Simulation summary

[B2GP-PLYP-D3(BJ)//ωB97X-D3(BJ)] dissociative attachment of a free electron to NbF₂Cl₂ (gas phase, products NbF₂Cl⁻ and Cl) (remark: not checked against measurements; a ground state's spin is unsure): thermochemical onset at 0 K = 2.85 eV
[r2SCAN meta-GGA] amorphous indium-gallium oxide (1:2 In:Ga), Ga atom (bonded to 5 O at 1.85 to 2.16 Å), melt-quench model no. 1, without defects (remark: such values missed their lab check; a learned potential made the glass; the sign means little, as η is near 1): nuclear quadrupole coupling constant C_Q of ⁷¹Ga = -14.6 MHz, electric field gradient asymmetry parameter = 0.90